Computed values

| formula | system | theory | remark | Hf 4f7/2 BE (vs. E_vac of the adsorbate-free surface, one-point calibration to experiment) [eV] |
|---|---|---|---|---|
| clean (001) face of HfO2 in the monoclinic phase | surface Hf atom (bonded to 6 O; 0.8 Å below the adsorbate-free surface's top heavy atom) beside intact adsorbed SiMe2(NMe2)2, areal coverage of 0.95 per square nanometer | PBEsol ΔSCF on r2SCAN+rVV10 geometries | its lab check passed, but had no case like this; the surface is metastable, as it has a lower form; its calibration, in a metal, may not carry over; a bond of the surface opens; less sure for a transition metal in a compound | 21.49 |
| hydroxylated m-ZrO2(-111) slab with 4.5 bridge-bonded OH per nm² of surface | Hf atom (in C6H16HfN2; bonded to 2 N, and to 4 O of the surface) of the adsorbed product of the step O-H* + O-Hf(NEtMe)3* → (O)2Hf(NEtMe)2* + HNEtMe (earlier: Hf(NEtMe)4 binds at O-H and loses NEtMe as HNEtMe), areal coverage of 0.75 per square nanometer | PBEsol ΔSCF on r2SCAN+rVV10 geometries | its lab check passed, but had no case like this; its calibration, in a metal, may not carry over; the product may have lower forms; less sure for a transition metal in a compound | 19.66 |